Simulation summary

dimerized Ge(100) (2×1) with a monolayer of H, one on each dimer atom, Xe atom (no bond to the surface) of reacted XeF2 (split into Xe (with no bond to the surface) and 2 × F (on Ge)), areal coverage of 0.78 per square nanometer | r2SCAN+rVV10 (remark: other products may be lower) | perpendicular height above the outermost heavy atom of the adsorbate-free substrate 3.1 Å